Q: What does GGA-PBEsol give for PtNiRuV (Pmmm, #47)?
A: The average DOS within approximately ±0.2 eV of the Fermi level is 0.953 states/eV per atom and the average electron speed at the Fermi level is 2.738 10⁵ m/s.